First-principles data

| formula | symmetry | functional | formation energy [eV/atom] |
|---|---|---|---|
| C9H13FN6O3 | No. 2 | r2SCAN+rVV10 | -0.4 |